[HSE06] m-hafnium oxide, W–Lu defect pair (WHf–LuHf), lowest-energy configuration for each charge state (remark: the supercell may bias an open shell's anisotropy; not checked against measurements): P_min (q = 0), lowest principal value of the elastic dipole tensor P_ij (P > 0 for expansion) = -0.3 eV, middle principal value of the elastic dipole tensor P_ij at q = 0 (positive = expands the crystal) = 0.3 eV, maximum eigenvalue of the elastic dipole tensor P_ij for q = 0 (positive = expansive) = 0.7 eV